Formula & Space group & Functional & Theoretical bandgap [eV] \\
\hline
InGaSe2 & Cm & PBE0@PBE & 1.7 \\